Task: estimate the r2SCAN+U result for Rb2Li2CoO4 (P-1).
Answer: electron mass (at 2° from b) 27 m_e

Task: estimate the r2SCAN+rVV10 result for Rb5OBrCl2 (Immm).
Answer: electron mass (along a) 0.41 m_e, electron mass (along b) 0.44 m_e and electron mass (along c) 0.47 m_e

Q: What does r2SCAN give for CaLu2O4 (Cmcm)?
A: The electron mass (along a) is 0.44 m_e, the electron mass (along b) is 0.78 m_e and the electron mass (along c) is 1.5 m_e.

Q: What does r2SCAN+rVV10 give for TbSmBr3 (C2/m)?
A: The electron mass (along b) is 0.90 m_e, the electron mass (along c) is 1.5 m_e and the electron mass (normal to the bc plane) is 33 m_e.

Q: What does r2SCAN+rVV10 give for CuBrCl (Cmc21)?
A: The electron mass (along a) is 5.5 m_e and the electron mass (along c) is 6.6 m_e.

Q: What does r2SCAN+rVV10 give for PuCs2S3 (P21/m)?
A: The electron mass (along b) is 9.4 m_e.

Task: estimate the r2SCAN+rVV10 result for Cd2P2Se6 (C2/m).
Answer: electron mass (at 4° from the normal to the ab plane) 0.66 m_e and electron mass (across that direction) 0.17 m_e

Task: estimate the r2SCAN+rVV10 result for PtCs2I2Cl4 (I4/mmm).
Answer: electron mass (in the ab plane) 1.9 m_e and electron mass (along c) 0.024 m_e

Task: estimate the r2SCAN result for TiBa2Ge2O8 (P4bm).
Answer: electron mass (in the ab plane) 3.0 m_e and electron mass (along c) 12 m_e

Task: estimate the r2SCAN result for H3O5BeP (Pna21).
Answer: electron mass (along c) 0.53 m_e, electron mass (along a) 0.54 m_e and electron mass (along b) 0.58 m_e

Q: What does r2SCAN+rVV10 give for C18H12Lu2O14 (P-1)?
A: The electron mass (at 17° from the normal to the bc plane) is 2.5 m_e, the electron mass (at 14° from c) is 3.7 m_e and the electron mass (at 18° from the normal to the ac plane) is 6.3 m_e.

Q: What does r2SCAN give for ZnCdSeS (P3m1)?
A: The electron mass (in the ab plane) is 0.16 m_e and the electron mass (along c) is 0.15 m_e.

Task: estimate the r2SCAN+rVV10 result for TcH2Br6 (C2/c).
Answer: electron mass (at 2° from c) 11 m_e and electron mass (along b) 41 m_e

Task: estimate the r2SCAN result for NaCrHfS4 (P2/m).
Answer: electron mass (along b) 0.27 m_e, electron mass (at 21° from a) 6.7 m_e and electron mass (at 20° from [101]) 22 m_e

Task: estimate the r2SCAN result for TlCdIrH6 (P312).
Answer: electron mass (in the ab plane) 0.46 m_e and electron mass (along c) 0.44 m_e

Task: estimate the r2SCAN+rVV10 result for C6H6Cl2FeN2S2 (C2/c).
Answer: electron mass (along b) 6.3 m_e